Crystal & Space group & System & Method & n-type N$_{v}$*K* at 300 K and a carrier density of 10²⁰ cm⁻³ & n-type PF_best/PF_worst at 300 K and the optimal doping for the best axis & Complexity factor (p-type, 10²⁰ carriers/cm³, 300 K) & p-type PF_best/PF_worst at 300 K and the optimal doping for the best axis & two-signed thermoelectric power at T = 300 K [uV/K] \\
\hline
HfAl$_{4}$C$_{4}$ & P6$_{3}$mc, no. 186 & temperature: 300, doping: 20 & DFT-r2SCAN & 10.1 & 1000 & 1.8 & 3.1 & 336 \\